DFT results

Within r2SCAN, Sc$_5$Ni$_2$Ir in I4/mcm, no. 140 is found to have a shortest Ni–Ni distance of 2.26 angstrom, a nearest-neighbour Sc–Ni distance of 2.59 angstrom and a nearest-neighbour Sc–Ir distance of 2.80 angstrom. Within r2SCAN, Ca$_4$CuIn$_{12}$ in Im$\bar{3}$m, no. 229 is found to have a nearest-neighbour Cu–In distance of 2.65 angstrom, a shortest In–In distance of 3.16 angstrom and a nearest-neighbour Ca–In distance of 3.35 angstrom. Ba$_8$In$_2$Ga in C2/m, no. 12 was studied in r2SCAN, where its nearest-neighbour Ba–Ga distance equals 3.50 angstrom and its nearest-neighbour Ba–In distance equals 3.53 angstrom. BiMoO$_4$Br in C2/m, no. 12 was studied in r2SCAN, where its nearest-neighbour Mo–O distance equals 1.74 angstrom, its nearest-neighbour Bi–O distance equals 2.24 angstrom and its nearest-neighbour Bi–Br distance equals 2.77 angstrom.